{"formula": "m-zirconia", "case": "Pd_Zr defect, charge -1, spin 1/2, about C1 symmetry, nucleus: O with 3 Zr at 2.09 to 2.20 Å and 1 Pd at 2.25 Å, 2.25 Å from the atom with the most spin", "xc": "r²SCAN on HSE06 geometries", "quadrupole coupling eQVzz/h of ¹⁷O [MHz]": -2.30, "net spin on the atom (in its Voronoi cell) [electrons]": 0.107}
{"formula": "α-SiO2(0001) (quartz) with 9.7 geminal Si–OH groups per nm²", "case": "N atom (in C6H20AlN3; bonded to 2 C and Al) of reacted Al(NMe2)3 (turned into C6H20AlN3 (with H2 from the slab, on O)), areal coverage of 0.70 per square nanometer", "xc": "r²SCAN ΔSCF on r²SCAN+rVV10 geometries", "remark": "its lab check passed, but had no case like this; other products may be lower", "core-level N 1s binding energy (from the vacuum level of the adsorbate-free surface, calibrated to one measured line) [eV]": 403.85}
{"formula": "protonolysis reaction SiBr3F(g) + HF(g) → SiBr2F2(g) + HBr(g)", "xc": "transition-state theory with Eckart tunneling on r²SCAN-D4//ωB97X-D3(BJ)", "remark": "the same calculation in ωB97M-V missed its lab check on rates", "log10 of the rate constant in cm³ molecule⁻¹ s⁻¹ (100 °C, high-pressure limit)": -26.9, "log10 of the rate constant in cm³ molecule⁻¹ s⁻¹ (200 °C, high-pressure limit)": -24.0, "log10 of the rate constant in cm³ molecule⁻¹ s⁻¹ (300 °C, high-pressure limit)": -22.1, "log10 of the rate constant in cm³ molecule⁻¹ s⁻¹ (400 °C, high-pressure limit)": -20.7}
{"formula": "a-GaZnO (Ga:Zn = 1:1)", "case": "Zn atom (bonded to 4 O at 1.96 to 2.09 Å), undefected host, quenched structure no. 4", "xc": "HSE06 on r²SCAN geometries", "remark": "such values missed their lab check; a learned potential made the glass", "quadrupole coupling C_Q of ⁶⁷Zn [MHz]": 13.0}